Formula; Case; Method; Remark; Result
monoclinic HfO2(001) film on an amorphous SiO2 substrate; "Hf atom (bonded to 6 O at 1.92 to 2.20 Å; 5.3 Å from the defect's centre; 1.2 Å into the monoclinic HfO2 from the interface) at interstitial H (charge +1; 1.5 Å into the amorphous SiO2 from the interface) in a stack"; HSE06; one small model of the interface; intrinsic-atomic-orbital (IAO) charge of Hf (ground state) 1.56 e
N_O defect in a-In-Ga-Zn-O with a cation ratio of In:Ga:Zn = 5:1:3; -; DD-PBE0; "a learned potential made the glass; not checked against measurements, and a related check on crystals missed; a single hole may be bound too weakly"; standard deviation over sites of the effective correlation energy U 0.68 eV